Simulation summary

Within DFT (PBE), MgZn3O4 (I-42m, No. 121) ((100) biaxial strain, ε = -1.5%) is found to have a lowest Γ-point phonon frequency excluding acoustic modes (imaginary reported as negative) of 136.5 cm-1.
Within r2SCAN meta-GGA, La2NiSnO6 (P2_1/c, No. 14) ((001) biaxial strain, ε = +1.5%) is found to have a calculated energy gap of 2.43 eV.
Within PET-OMat-S (machine-learned potential), NbTaN2 (P-3m1, No. 164) is found to have a GH of 182.3 GPa, a VRH Young's modulus of 457.3 GPa, an elastic stiffness coefficient c11 of 494.5 GPa, an elastic stiffness coefficient c12 of 202.5 GPa, an elastic stiffness coefficient c13 of 182.4 GPa and an elastic stiffness coefficient c33 of 688.8 GPa.
Within Stillinger-Weber (force field), Zn2SeTe (R3m, No. 160) ((0001) biaxial strain, ε = -1%) is found to have an energy relative to the unstrained structure of 2.644 meV per atom and a half-trace of the in-plane stress tensor (compression negative) of -1.701 GPa.
Within PET-OMat-S (machine-learned potential), WZrN2 (P6_3/mmc, No. 194) is found to have a lowest Γ-point phonon frequency excluding acoustic modes (imaginary reported as negative) of 82.22 cm-1.
Within PBE+D3, Ge3SiO8 (R-3, No. 148) (+0.8% axial strain in the [1-100] direction) is found to have a hole conductivity effective mass (directional harmonic mean) of 0.790 m_0.
8H-SiC (+0.5% axial strain in the [1-100] direction) was studied in DFT (PBE), where its energy relative to the unstrained structure equals 0.361 meV per atom and its σ (uniaxial, tension positive) equals 2.272 GPa.
Ni3Au2Cd3 (Pmmm, No. 47) was studied in DFT (PBE) (remark: doubtful), where its electronic DOS in a window of about ±0.2 eV centered on the Fermi energy equals 0.418 states/eV per atom.
Within r2SCAN meta-GGA, TaSSe (P-6m2, No. 187) is found to have an electronic DOS in a window of about ±0.2 eV centered on the Fermi energy of 0.751 states/eV per atom.
Within r2SCAN meta-GGA, GaBP2 (P-4m2) (at 1.5 GPa) (remark: without LO-TO splitting) is found to have a maximum zone-center phonon frequency (no LO-TO splitting) of 690 cm-1.
Hf3VO8 (Cmmm, No. 65) (lattice fixed to that of Hf3ZrO8) was studied in DFT (PBEsol), where its calculated energy gap equals 0.00 eV.
GeSi2O6 (C2) (-2.4% biaxial strain in the (001) plane, other dimensions held) was studied in DFT (PBEsol), where its calculated energy gap equals 4.76 eV.